Simulation summary

crystal & space group & functional & result \\
\hline
AgCoS2 & R-3m, rhombohedral & r²SCAN & single-crystal elastic constant C11 164 GPa; single-crystal elastic constant C12 50.1 GPa; single-crystal elastic constant C13 55.0 GPa; single-crystal elastic constant C33 283 GPa; single-crystal elastic constant C44 10.9 GPa; single-crystal elastic constant C14 0.2 GPa \\
lithium metatantalate & P4mm, tetragonal & r²SCAN & single-crystal elastic constant C11 354 GPa; single-crystal elastic constant C12 52.3 GPa; single-crystal elastic constant C13 99.0 GPa; single-crystal elastic constant C33 216 GPa; single-crystal elastic constant C44 48.1 GPa; single-crystal elastic constant C66 104 GPa \\
In4(P2S6)3 & P21/c & r2SCAN+rVV10 & single-crystal elastic constant C46 -8.5 GPa \\
ScGa2MoO6 & C2/c, monoclinic & r2SCAN+U & single-crystal elastic constant C44 79.9 GPa; single-crystal elastic constant C55 67.0 GPa; single-crystal elastic constant C66 63.6 GPa; single-crystal elastic constant C15 -2.6 GPa; single-crystal elastic constant C25 8.4 GPa; single-crystal elastic constant C35 1.1 GPa \\
TaFe4Ni & F-43m, cubic & r²SCAN & single-crystal elastic constant C11 280 GPa; single-crystal elastic constant C12 141 GPa; single-crystal elastic constant C44 121 GPa \\
Ca6AgIn5 & P2/m, monoclinic & r²SCAN & single-crystal elastic constant C44 37.1 GPa; single-crystal elastic constant C55 8.0 GPa; single-crystal elastic constant C66 38.1 GPa; single-crystal elastic constant C15 -0.4 GPa; single-crystal elastic constant C25 0.0 GPa; single-crystal elastic constant C35 0.5 GPa \\
Sc2PdGe & P21/m & r²SCAN & single-crystal elastic constant C44 69.3 GPa; single-crystal elastic constant C55 41.9 GPa; single-crystal elastic constant C66 76.6 GPa; single-crystal elastic constant C15 16.0 GPa; single-crystal elastic constant C25 2.5 GPa; single-crystal elastic constant C35 -6.3 GPa \\
Mg4Cu & I4/m, tetragonal & r²SCAN & single-crystal elastic constant C16 15.6 GPa \\
Y6IrI10 & P-1, triclinic & r2SCAN+rVV10 & single-crystal elastic constant C24 -0.6 GPa; single-crystal elastic constant C25 -1.7 GPa; single-crystal elastic constant C26 -4.6 GPa; single-crystal elastic constant C34 -6.1 GPa; single-crystal elastic constant C35 -3.8 GPa; single-crystal elastic constant C36 0.0 GPa \\
Sc3CoBi & P2_1/m, monoclinic & r²SCAN & single-crystal elastic constant C44 39.5 GPa; single-crystal elastic constant C55 33.8 GPa; single-crystal elastic constant C66 38.6 GPa; single-crystal elastic constant C15 -10.4 GPa; single-crystal elastic constant C25 3.6 GPa; single-crystal elastic constant C35 -9.1 GPa \\
Sm6Co2In & Immm, orthorhombic & r²SCAN & single-crystal elastic constant C11 84.4 GPa; single-crystal elastic constant C12 30.0 GPa; single-crystal elastic constant C13 36.9 GPa; single-crystal elastic constant C22 76.3 GPa; single-crystal elastic constant C23 34.0 GPa; single-crystal elastic constant C33 67.1 GPa \\
strontium gallate & P2_1, monoclinic & r²SCAN & single-crystal elastic constant C46 0.7 GPa \\
BaRhPt & Imma, orthorhombic & r²SCAN & single-crystal elastic constant C11 186 GPa; single-crystal elastic constant C12 72.9 GPa; single-crystal elastic constant C13 85.8 GPa; single-crystal elastic constant C22 176 GPa; single-crystal elastic constant C23 89.4 GPa; single-crystal elastic constant C33 161 GPa \\
TiNb5C6 & C2/m, monoclinic & r²SCAN & single-crystal elastic constant C46 34.3 GPa \\
RbK2Tl3Cl6 & C2/m, monoclinic & r2SCAN+rVV10 & single-crystal elastic constant C46 -4.5 GPa \\
HfZr2Fe2Pd2As4 & Pm, monoclinic & r²SCAN & single-crystal elastic constant C11 183 GPa; single-crystal elastic constant C12 93.4 GPa; single-crystal elastic constant C13 73.0 GPa; single-crystal elastic constant C22 190 GPa; single-crystal elastic constant C23 93.7 GPa; single-crystal elastic constant C33 221 GPa \\
Sm3Fe5O12 & Ia-3d, cubic & r2SCAN+U & single-crystal elastic constant C11 270 GPa; single-crystal elastic constant C12 111 GPa; single-crystal elastic constant C44 73.1 GPa \\
Al2(Se2O5)(SeO3)2 & Pc, monoclinic & r²SCAN & single-crystal elastic constant C11 131 GPa; single-crystal elastic constant C12 36.0 GPa; single-crystal elastic constant C13 38.2 GPa; single-crystal elastic constant C22 118 GPa; single-crystal elastic constant C23 63.5 GPa; single-crystal elastic constant C33 143 GPa \\
CuGa & C2/m, monoclinic & r²SCAN & single-crystal elastic constant C44 55.3 GPa; single-crystal elastic constant C55 69.5 GPa; single-crystal elastic constant C66 63.0 GPa; single-crystal elastic constant C15 7.9 GPa; single-crystal elastic constant C25 -5.6 GPa; single-crystal elastic constant C35 -0.7 GPa \\
Sr5ZnGa4 & P4/mmm, tetragonal & r²SCAN & single-crystal elastic constant C11 52.1 GPa; single-crystal elastic constant C12 21.2 GPa; single-crystal elastic constant C13 23.8 GPa; single-crystal elastic constant C33 50.0 GPa; single-crystal elastic constant C44 31.2 GPa; single-crystal elastic constant C66 31.4 GPa \\
FrVOCl4 & C2, monoclinic & r2SCAN+U+rVV10 & single-crystal elastic constant C46 -0.5 GPa \\
WGaAl4 & P6_322, hexagonal & r²SCAN & single-crystal elastic constant C11 264 GPa; single-crystal elastic constant C12 68.3 GPa; single-crystal elastic constant C13 67.5 GPa; single-crystal elastic constant C33 314 GPa; single-crystal elastic constant C44 113 GPa \\
Ca2ScVO6 & P2_1/c, monoclinic & r²SCAN & single-crystal elastic constant C11 286 GPa; single-crystal elastic constant C12 131 GPa; single-crystal elastic constant C13 103 GPa; single-crystal elastic constant C22 296 GPa; single-crystal elastic constant C23 102 GPa; single-crystal elastic constant C33 320 GPa \\
LaOS & Cmce, orthorhombic & r²SCAN & single-crystal elastic constant C44 64.6 GPa; single-crystal elastic constant C55 30.0 GPa; single-crystal elastic constant C66 29.5 GPa \\